DFT results

We ran DFT-PBE on the point defect Br<sub>Se</sub> in a sheet of GeSe (1 out of 18) and found that its work function is 3.4 eV.
We ran DFT-PBE on the (11-20) surface of VSe in P6<sub>3</sub>/mmc (7.3 Å thick film) (remark: not the ground state; doubtful) and found that its work function is 4.4 eV.
We ran DFT-r2SCAN on the (11-20) surface of FeMnSSe in R3m (3.5 Å film) (remark: doubtful) and found that its work function is 4.9 eV.
When the (001) surface of TiB in Pnma (4.5 Å thick film) is calculated with DFT-PBEsol, the work function is 3.9 eV.
We ran AM05 on the (10-10) surface of FePd in R-3m (6.3 Å thick film) and found that its work function is 4.6 eV.
When the (110) surface of HfTiN<sub>2</sub> in P4/mmm (8.8 Å thick film) is calculated with r²SCAN+rVV10, the work function is 2.2 eV.
When the (100) surface of WMoN in I-4m2 (4.2 Å thick film) is calculated with DFT-r2SCAN, the work function is 4.1 eV.
When the (100) surface of Sc<sub>3</sub>In<sub>2</sub>N<sub>5</sub> in C2/m (13.8 Å thick film) is calculated with DFT-r2SCAN, the work function is 5.2 eV.
When a (110) slab of SrMgScCd (roughly 8 Å in thickness, outermost Sr sites occupied by La) is calculated with DFT (LDA), the work function is 3.6 eV.
When the (001) surface of ScZr<sub>2</sub>C<sub>3</sub> in I4/mmm (20.8 Å thick film) is calculated with DFT (LDA), the work function is 4.6 eV.
We ran DFT-PBEsol on the (110) surface of AgCuIn<sub>4</sub> in Cmme (4.7 Å thick film) and found that its work function is 4.3 eV.
When a (111) slab of NiTi<sub>2</sub> (roughly 10 Å in thickness, outermost Ti sites occupied by W) is calculated with SCAN, the work function is 4.8 eV.
When the (100) surface of YTiGe in P4/nmm (10.0 Å thick film) is calculated with DFT-PBEsol, the work function is 3.6 eV.
We ran vdW-DF2 on the (111) surface of AuCu3-type LaBi<sub>3</sub> (11.6 Å thick film) and found that its work function is 4.0 eV.
When the (100) surface of Ta<sub>5</sub>VC<sub>6</sub> in C2/m (6.6 Å thick film) is calculated with DFT-PBEsol, the work function is 3.5 eV.
We ran DFT-PBE on a (100) slab of TaMo (roughly 10 Å in thickness, outermost Ta sites occupied by Ti) and found that its work function is 3.6 eV.
When the (100) surface of MnP-type PdSi in Pnma (13.9 Å film) is calculated with DFT-PBEsol, the work function is 4.9 eV.
We ran r²SCAN+rVV10 on the (110) surface of L10 FeNi (8.7 Å thick film) and found that its work function is 4.7 eV.
When In substituting for Ge in a sheet of GeSe2 (1 in 12) is calculated with DFT (LDA), the work function is 5.8 eV.
We ran DFT (LDA) on the (010) surface of HfPtSi in Pnma (7.7 Å thick film) and found that its work function is 4.8 eV.
We ran DFT-PBEsol on the (100) surface of Pt<sub>2</sub>GaSb in Pmn2<sub>1</sub> (5.7 Å thick film) and found that its work function is 4.8 eV.
When the (001) surface of B33 ZrNi in Cmcm (8.1 Å thick film) is calculated with DFT-PBE, the work function is 3.9 eV.
When the point defect P<sub>S</sub> (1-fold site) in a sheet of Bi<sub>2</sub>OS<sub>2</sub> (12.5% P-doped) is calculated with DFT-r2SCAN (remark: doubtful), the work function is 5.3 eV.
We ran DFT-PBEsol on the (110) surface of RuTi in Pm-3m (12.8 Å thick film) and found that its work function is 4.5 eV.